DFT results

## polar orthorhombic (Pca21) Hf0.5Zr0.5O2 with La on 6.25% of the cation sites and compensating vacancies on 1.56% of the O sites, (001) film at -1% biaxial strain, one quasi-random Hf15Zr15La2O63 cell, uniform polarization reversal with the polar and spacer layers swapping roles
HSE06 on r2SCAN+rVV10 geometries results
calculated band gap (at the transition state): 5.18 eV

## Mo (Im$\bar{3}$m), one fluorine atom captured by a single vacancy, vacancies in thermal equilibrium, HF and H$_{2}$ partial pressures of 1 bar each, neglecting compound formation
r2SCAN+rVV10 on rescaled r2SCAN geometries results
remark: not checked against measurements
log10 of the solubility in F atoms per host atom (100 °C): -55.1
log10 of the solubility in F atoms per host atom (400 °C): -32.1
log10 of the solubility in F atoms per host atom (800 °C): -21.3

## amorphous InGaZnO4 of low density (4.75 g/cm³), H atom (neighbours Ga at 1.62 Å (which has 3 O), Zn at 1.92 Å (4 O); nearest O at 2.48 and 2.65 Å) at an O vacancy holding two H (charge +2; as one H on metal and a hydroxyl; the missing O was bonded to 2 In, 1 Ga and 1 Zn; nearest metals Zn at 2.0 Å, Ga at 2.1 Å, In at 2.6 Å, In at 2.7 Å and Ga at 3.3 Å)
HSE06 on r2SCAN geometries results
remark: such values missed their lab check, which had only other elements; a learned potential made the glass
quadrupole coupling C_Q of ²H: 0.073 MHz
field-gradient asymmetry η: 0.20

## clean copper (100) surface, ordered monolayer of the alkyne C6H10 (R-C≡CH → RCC* + ½ H2, R = butyl)
r2SCAN+rVV10 on rev-vdW-DF2 geometries results
remark: not checked against measurements; a small difference, which magnifies errors
reaction energy per added molecule (on going from 3.94 to 4.51 per nm², negative if favourable): -1.4 eV
reaction energy per added molecule (on going from 4.51 to 5.26 per nm², negative if favourable): -1.1 eV

## the aqueous conversion of [Cu(SO4)(OH)(H2O)4]⁻ (octahedral, doublet, ligand bound by 1 sulfuryl O) to [Cu(SO4)(OH)(H2O)2]⁻ (square pyramidal, doublet, ligand bound by 2 sulfuryl O), balanced by liquid water; ligand, in any protonation state: sulfate
ωB97M-V/SMD//B3LYP-D4 with 12 explicit outer waters and a learned potential's vibrations results
remark: not checked against measurements; unsure by about 10 kJ/mol
standard Gibbs energy change at 25 °C: 19.0 kJ/mol

## gaseous IrI2⁺, triplet, cation of: iridium diiodide
r2SCAN-D4//ωB97X-D3(BJ) results
remark: a ground state's spin is unsure
electronic energy of the quintet relative to the triplet: -0.10 eV

## P segregated at the Σ3 (112)[1$\bar{1}$0] symmetric tilt grain boundary in fcc Ir, solute coverage of one atom per 0.72 nm²
r²SCAN results
remark: this method missed its lab check
segregation energy from a substitutional site in bulk Ir (negative if bound) (most stable site): -1.37 eV

## amorphous Ga$_{2}$O$_{3}$, O atom (bonded to 3 Ga at 1.80 to 1.92 Å) (the lower in coupling of 2 such), defect-free quenched configuration #2
LAK on r2SCAN geometries results
remark: such values missed their lab check; a learned potential made the glass
quadrupole coupling C_Q of ¹⁷O: 4.01 MHz

## Heusler InAg$_{2}$Li (Fm$\bar{3}$m), geometry optimized at the r²SCAN level
r2SCAN with spin–orbit coupling + Boltzmann transport with a constant mean free path results
remark: not checked against measurements
transverse orbital magnetoresistance Δρ/ρ (averaged over three axes, with field times mean free path at 100 T nm): 0.76 %
transverse orbital magnetoresistance Δρ/ρ (averaged over three axes, with field times mean free path at 1000 T nm): 20 %
longitudinal orbital magnetoresistance Δρ/ρ (averaged over three axes, with field times mean free path at 100 T nm): 0.25 %
longitudinal orbital magnetoresistance Δρ/ρ (averaged over three axes, with field times mean free path at 1000 T nm): 9.4 %

## amorphous Ga-Zn mixed oxide with a molar Ga-to-Zn ratio of 1:1, Zn atom (bonded to 4 O; to 5 O without the defect; 3.59 Å from the defect) at an O vacancy holding one H (charge +1; as H on metal; the missing O was bonded to 1 Ga and 3 Zn; nearest metals Zn at 1.7 Å, Zn at 1.8 Å, Zn at 2.6 Å, Ga at 3.2 Å and Ga at 3.2 Å)
HSE06 on r2SCAN geometries results
remark: such values missed their lab check; a learned potential made the glass; includes a lasting rearrangement of the glass
quadrupole coupling C_Q of ⁶⁷Zn: 20.3 MHz

## gaseous CF⁺, singlet, cation of: carbon monofluoride
ωB97X-D3(BJ) results
zero-point energy: 0.112 eV
harmonic wavenumber: 1807 cm-1

## rutile TiO2 with 2 Y for Ti and 1 O vacancy in 8 formula units, lowest arrangement found, (110) film clamped to the lattice of SnO2, space group Imm2
r2SCAN+rVV10 results
remark: not checked against measurements; for one orientation of the dopants
share of O in the valence band edge: 0.99
share of Ti in the conduction band edge: 0.93
share of O in the conduction band edge: 0.05

## amorphous Al2O3 with 7.2 OH per nm², reaction O-H* + WOCl4 → O-WOCl3* + HCl, 1.11 nm² cell
ωB97M-V//r2SCAN+rVV10 results
remark: r2SCAN+rVV10 missed its lab check on barriers; a higher saddle may lie on the way; one patch of a glass that a learned potential made; other bonds change too; the slab has a lower form
transition-state energy (relative to the separated reactants): -1.36 eV

## clean Si(001)-(2×1) surface, reaction SiHCl3(g) → SiCl3* + H* (dissociative adsorption; SiCl3 goes to the Ge atom and H to the Si atom) at neighbouring atoms of two dimers in one row (bare Si and bare Ge), 2.36 nm² supercell
HSE06-D3(BJ)//r2SCAN+rVV10 results
remark: r2SCAN+rVV10 missed its lab check on barriers; the path was followed in a higher electronic state
activation barrier (from the adsorbed state): 0.46 eV
transition-state energy (relative to the separated reactants): -0.14 eV
reverse barrier: 2.03 eV
overall barrier (largest rise from any state to a later one): 0.46 eV

## SiMe3(OEt) adsorbed on TiN(111), with a full layer of O in the places of the next N, coverage 1.08 × 10¹⁴ cm⁻², molecular state
r2SCAN+rVV10 results
remark: an idealized termination; a bond of the surface opens
deformation energy of the surface: 1.44 eV
deformation energy of the adsorbate: 0.26 eV
interaction energy of the deformed adsorbate and surface: -2.69 eV
nonlocal dispersion term of the adsorption energy: -0.42 eV

## gas-phase dissociative ionization e⁻ + HfBr(NMe2)2 → HfBr(NMe2)⁺ + NMe2 + 2 e⁻
B2GP-PLYP-D3(BJ)//ωB97X-D3(BJ) results
remark: not checked against measurements
thermochemical threshold energy at 0 K: 10.40 eV

## Bi$_{2}$Ni (C2/m), r²SCAN geometry, b < c < a setting
r2SCAN with spin–orbit coupling + Boltzmann transport with a constant mean free path results
remark: the same calculation in r2SCAN missed its lab check; the mean Hall coefficient's sign depends on the scattering that is assumed
apparent carrier density from the size of the mean Hall coefficient at 295 K: 1.60 ×10²² cm⁻³
Hall mobility at 295 K per nm of mean free path: 1.78 cm²/(V s)

## a-Ta$_{2}$O$_{5}$ slab with 4.7 surface OH per nm², reaction O-H* + HfCp2Me2 → O-Hf(C5H5)Me2* + CpH (HfCp2Me2 = bis(cyclopentadienyl)dimethylhafnium), 1.27 nm² surface unit cell, gas-phase pressure of 10 Pa
transition-state theory on HSE06-D3(BJ)//r2SCAN+rVV10 results
remark: r2SCAN+rVV10 missed its lab check on sticking probabilities; one patch of a glass that a learned potential made; the slab has a lower form; with estimated vibrations
log10 of the rate constant of the reaction from the adsorbed state in s⁻¹ (250 °C): -1.4

## bare Ru(0001) surface, surface Ru atom (bonded to 9 Ru, and to C of the adsorbate; 0.1 Å above the adsorbate-free surface's top heavy atom) beside the adsorbed product of the step Ni(CO)4 → Ni(CO)3* + CO*, surface coverage 0.99 nm⁻²
PBEsol ΔSCF on r2SCAN+rVV10 geometries results
remark: its lab check passed, but had no case like this; the product may have lower forms
core-level Ru 3d5/2 binding energy (from the Fermi level, calibrated to one measured line): 279.90 eV
core-level Ru 3d5/2 binding-energy shift (relative to the substrate's own line): -0.10 eV

## amorphous HfO$_{2}$/amorphous Al$_{2}$O$_{3}$ heterostructure, Al atom (bonded to 4 O at 1.71 to 1.72 Å; 2.2 Å from the defect's centre; 1.5 Å into the amorphous Al2O3 from the interface) at an O vacancy (charge +2; 1.9 Å into the amorphous Al2O3 from the interface) in a stack
PBEsol ΔSCF on HSE06 geometries results
remark: atoms' shifts narrowly missed their lab check; one small model of the interface; includes a wider rearrangement of the stack; the frozen core made Al's shifts 12% off in test molecules
core-level Al 2p binding-energy shift (relative to the mean line inside the amorphous Al2O3 without the defect): -0.09 eV
initial-state part of the Al 2p shift (relative to the mean line inside the amorphous Al2O3 without the defect): 0.03 eV
final-state (screening) part of the Al 2p shift (relative to the mean line inside the amorphous Al2O3 without the defect): -0.12 eV

## a-TiO$_{2}$, reaction Ti-O + NH3 → Ti-NH2 + H-O of one molecule with one Ti-O bond, for one representative 2.02 Å Ti–O bond, attacked Ti coordinated by 6 O, leaving O by 3 Ti, at 109° and 129° to the breaking bond
r2SCAN+rVV10 results
remark: this method missed its lab check on reaction energies; a learned potential made the glass; other bonds change too; the search is unsure in glasses with a metal; the attacked bond doesn't fully break
free energy of reaction (each gas at 1 bar, 25 °C): 2.02 eV
free energy of reaction (each gas at 1 bar, 400 °C): 2.68 eV
free energy of reaction (each gas at 1 bar, 900 °C): 3.52 eV

## 3-layer stack of GaSe in AbbA BaaB AbbA stacking, stacking listed bottom to top, anions in uppercase
rev-vdW-DF2 with spin-orbit coupling results
remark: not checked against measurements
mean electrostatic potential at layer 2's atoms minus layer 1's (from the bottom): 11.4 mV
mean electrostatic potential at layer 3's atoms minus layer 2's (from the bottom): -11.4 mV

## β-Si3N4 (P63/m), Ti on Si's site next to interstitial H, charge -2, spin 1/2, about Cs symmetry, nucleus: N with 2 Si at 1.69 Å and 1 Ti at 2.07 Å, 2.07 Å from the atom with the most spin
r2SCAN on HSE06 geometries results
quadrupole coupling eQVzz/h of ¹⁴N: 1.35 MHz
net spin on the atom (in its Voronoi cell): 0.021 electrons

## monoclinic ZrO$_{2}$ (P2$_{1}$/c), O vacancy (V$_{\mathrm{O}}$), charge +1, spin 1/2, on the O site with 3 Zr at a mean 2.09 Å, about C1 symmetry, nucleus: O with 3 Zr at 2.06 to 2.12 Å, 3.63 Å from the atom with the most spin
PBEsol on HSE06 geometries results
isotropic ¹⁷O hyperfine coupling a: -6.77 MHz
axial ¹⁷O hyperfine coupling b (A∥ = a + 2b): -2.35 MHz
quadrupole coupling eQVzz/h of ¹⁷O: 0.78 MHz
net spin on the atom (in its Voronoi cell): 0.039 electrons

## pristine W(110), reaction [C4H12NSi]* + Ta(NMe2)5 → NMe2* + [C4H12NSi]Ta(NMe2)4* (Ta(NMe2)5 = pentakis(dimethylamido)tantalum) at a full inhibitor layer of bis(dimethylamino)dimethylsilane (bound by SiMe2(NMe2)2 → SiC4H12N* + C2H6N*; 1.3 per nm²), 1.48 nm² surface unit cell, gas-phase pressure of 10 Pa
transition-state theory on r2SCAN+rVV10 results
remark: not checked against measurements; from a constrained structure, not a true saddle; with estimated vibrations
log10 of the prefactor of the reaction from the adsorbed state in s⁻¹ (250 °C): 9.6
log10 of the rate constant of the reaction from the adsorbed state in s⁻¹ (250 °C): -31.3

## ZnTe (F$\bar{4}$3m), 3-layer microtwin on (111), for the two interfaces together
r²SCAN results
remark: not checked against measurements
fault energy: 22.0 mJ/m²
fault energy before relaxation: 22.7 mJ/m²

## barium–gold neutral-atom pair in isolation, state: lowest found, energy reference: free atoms
scalar-relativistic ωB97M-V results
remark: not checked against measurements
interaction energy (0.9 Å apart): 565.2 eV
interaction energy (1 Å apart): 353.7 eV
interaction energy (1.1 Å apart): 223.2 eV
interaction energy (1.2 Å apart): 142.4 eV
interaction energy (1.3 Å apart): 91.78 eV
interaction energy (1.4 Å apart): 59.57 eV

## Mg-Hf co-doped wurtzite AlN with 4.17% Mg and 4.17% Hf on the cation sites, no applied stress, one SQS realization with cell contents Al$_{44}$Mg$_{2}$Hf$_{2}$N$_{48}$, uniformly poled (one domain)
r2SCAN+rVV10 results
remark: not checked against measurements
elastic constant C11: 381 GPa
elastic constant C12: 141 GPa
elastic constant C13: 114 GPa
elastic constant C33: 342 GPa
elastic constant C44: 116 GPa

## the gas-phase dissociation TaO(NH2) → Ta(NH2) + O
PBE0-D3(BJ)//ωB97X-D3(BJ) results
remark: not checked against measurements
bond dissociation energy at 0 K: 7.90 eV

## silicon–cesium neutral-atom pair in isolation, state: lowest found, energy reference: free atoms
scalar-relativistic CCSD(T) results
remark: not checked against measurements
interaction energy (1.3 Å apart): 54.16 eV
interaction energy (1.4 Å apart): 37.81 eV
interaction energy (1.5 Å apart): 26.20 eV
interaction energy (1.6 Å apart): 18.08 eV
interaction energy (1.8 Å apart): 8.539 eV
interaction energy (2 Å apart): 3.949 eV

## amorphous In-Ga-Zn oxide (In:Ga:Zn = 5:1:6), O atom (bonded to 3 In and 1 Zn at 2.02 to 2.23 Å), defect-free, quenched sample 1
r²SCAN results
remark: such values missed their lab check; a learned potential made the glass
quadrupole coupling C_Q of ¹⁷O: 2.13 MHz
field-gradient asymmetry η: 0.48

## gas-phase reaction CH4 → CH3 + H
optB88-vdW//PBE0-D3(BJ) results
reaction enthalpy at 298 K: 433.9 kJ/mol